Ta2Ni2Ga in Cmmm
functional: r²SCAN
avg. Bader charge (Ta): 0.92 e
avg. Bader charge (Ni): -0.74 e
avg. Bader charge (Ga): -0.37 e

CrNp8S17 in C2/m
functional: r²SCAN
plasma energy ħω_p: 0.21 eV
v_F,rms: 0.86 ×10⁵ m/s
ω_p,min: 0.12 eV
ω_p,max: 0.29 eV
ρλ product along the best axis: 582 ×10⁻¹⁶ Ω m²
current spin polarization: 100 %

LiYbW2O8 in P2/c
functional: r²SCAN
C11: 208 GPa
C12: 66.2 GPa
C13: 80.8 GPa
C22: 124 GPa
C23: 65.9 GPa
C33: 189 GPa

C3H8AgN5O2 in P21
functional: r2SCAN+rVV10
energy offset between the first and second valence bands: 0.00 eV